{"compound": "amorphous In-Ga-Zn oxide (In:Ga:Zn = 2:2:1)", "system": "H atom (neighbours In at 1.86 Å (which has 5 O), In at 2.00 Å (5 O); nearest O at 2.58 and 2.60 Å) at interstitial H (charge -1; as H on metal; nearest metals In at 1.9 Å, In at 2.0 Å, Ga at 2.6 Å, Ga at 3.1 Å and In at 3.1 Å)", "method": "DFT-r2SCAN", "remark": "such values missed their lab check, which had only other elements; a learned potential made the glass; usually not the lowest form at this charge", "nuclear quadrupole coupling constant C_Q of ²H [MHz]": 0.063, "EFG tensor asymmetry": 0.06}
{"compound": "Mo(110) with one threefold-site O atom per two top-layer Mo atoms (2×1 periodicity)", "system": "C atom (bonded to 3 H and C) of intact adsorbed EtCOOH, 0.89 nm⁻² coverage", "method": "r²SCAN ΔSCF on r²SCAN+rVV10 geometries", "remark": "its lab check passed, but had no case like this", "C 1s core-level binding energy (CLBE, Fermi-level reference, aligned to one measured peak) [eV]": 285.29}
{"compound": "first intermediate in the aqueous cleavage of the Ti-O bond of Ti(OH)2F-OTi(OH)3 (a cluster model of TiO2) by HF with H3O⁺", "system": "3 further explicit waters, etchant at 1 mol/L, its parts already together, a path on which the metal first binds the new group; at this point: with the bond whole and a new group other than water on the metal", "method": "B3LYP-D4/C-PCM", "Ti–O distance to the leaving group [Å]": 1.765}
{"compound": "reaction Mo((CH3)3CN)2(N(CH3)2)2(g) + 4 SiH3Cl(g) → MoSi2(s) + (CH3)3CNH2(g) + CH3C(CH2)CH3(g) + 2 CH3NCH2(g) + 2 SiCl2(g) + 5 H2(g) + NH3(g)", "method": "RPBE//rev-vdW-DF2", "remark": "this method missed its lab check, putting depositions too far uphill", "reaction energy from total electronic energies [eV]": 1.82, "reaction free energy ΔG(T = 200 °C, p_i = 1 bar for each gas) [eV]": -2.99, "reaction free energy ΔG(T = 300 °C, p_i = 1 bar for each gas) [eV]": -3.92, "reaction free energy ΔG(T = 400 °C, p_i = 1 bar for each gas) [eV]": -4.86}
{"compound": "Ca and Zr co-doped wurtzite AlN (16.7% and 16.7% of cation sites, respectively)", "system": "(0001) film, ε_xx = ε_yy = -3%, single SQS cell (Al₃₂Ca₈Zr₈N₄₈)", "method": "DFT-PBEsol", "remark": "the same calculation in r2SCAN+rVV10 missed its lab check", "ε_∞,⊥": 5.63, "ε_∞,∥": 5.80}
{"compound": "gas-phase formation of In(CH₃)₂Cl and SiH₂ClCH₃ from In(CH₃)₃ and SiH₂Cl₂ via ligand exchange", "method": "ωB97M-V//ωB97X-D3(BJ)", "remark": "not checked against measurements", "ΔH_rxn at 298 K [kJ/mol]": -75.6, "reaction Gibbs energy Δ_rG at 100 °C and 1 bar [kJ/mol]": -73.8, "reaction Gibbs energy Δ_rG at 200 °C and 1 bar [kJ/mol]": -73.6, "reaction Gibbs energy Δ_rG at 300 °C and 1 bar [kJ/mol]": -73.4, "reaction Gibbs energy Δ_rG at 400 °C and 1 bar [kJ/mol]": -73.2}
{"compound": "gaseous Fe(C4H6)", "system": "name: (butadiene)iron", "method": "B2GP-PLYP-D3(BJ)//ωB97X-D3(BJ)", "remark": "not checked against measurements", "vertical ionisation energy (VIE) [eV]": 6.93, "VEA [eV]": 0.32}
{"compound": "the aqueous cleavage of the Si-H bond of SiH(GeH3)2-H (a cluster model of SiGe) by OH⁻", "system": "3 further explicit waters, etchant at 1 mol/L, associative path", "method": "r²SCAN-D4/SMD//B3LYP-D4", "remark": "this method missed its lab check", "Gibbs free energy of activation ΔG‡ at 25 °C for the greatest climb from the reactants or any previously reached minimum [kJ/mol]": 67.6, "lg(k/s⁻¹) per bond from Eyring theory at 25 °C and c(etchant) = 1 mol/L": 1.0}
{"compound": "hafnium monosilicide (HfSi)", "space_group": "Pnma, orthorhombic", "system": "stoichiometric compound", "method": "r²SCAN + transition-state theory with r²SCAN vibrations", "remark": "this method missed its lab check on diffusion in compounds; a lower path may exist", "diffusion activation energy Q of Hf along [100] for net transport, not tracer diffusion, at 300 °C [eV]": 6.08, "log10 of the mass-transport (non-tracer) diffusion coefficient of Hf along the a axis in cm²/s at 100 °C": -81.9, "log10 of the mass-transport (non-tracer) diffusion coefficient of Hf along the a axis in cm²/s at 300 °C": -53.3, "log10 of the mass-transport (non-tracer) diffusion coefficient of Hf along the a axis in cm²/s at 400 °C": -45.3, "a-axis diffusion prefactor D_0 for net transport of hafnium, not tracer [cm²/s]": 2, "activation volume ΔV* of the net-transport diffusion coefficient of Hf along a (not the tracer coefficient) [atomic volumes]": 1.61}
{"compound": "α-quartz GeO2", "space_group": "P3121", "system": "N on O's site, charge 0, spin 1/2, about C1 symmetry, nucleus: O with 2 Ge at 1.74 Å, 2.96 Å from the atom with the most spin", "method": "r²SCAN on HSE06 geometries", "remark": "in a test radical the isotropic part was over 25% off the all-electron value", "isotropic hyperfine parameter a for ¹⁷O [MHz]": -4.62, "¹⁷O anisotropic hfi parameter (A∥ − a)/2 [MHz]": -1.56}
{"compound": "the gas-phase ion-pair formation e⁻ + WO2F2 → WO2F⁺ + F⁻ + e⁻", "method": "r²SCAN-D4//ωB97X-D3(BJ)", "remark": "not checked against measurements", "thermodynamic energy threshold E_thr at 0 K [eV]": 12.62}
{"compound": "Al on W's site in amorphous WSi2", "system": "mean over sites", "method": "PBEsol on r²SCAN geometries", "remark": "not checked against measurements; a learned potential made the glass; some hops differ from the host atom's; sites were chosen for an easy hop of the host's atom", "binding energy of the solute–V_W pair at neighbouring sites (positive = bound) [eV]": 0.01, "vacancy-mechanism activation energy referenced to W self-diffusion, ΔE_m − E_b with E_b positive for attraction [eV]": -1.38}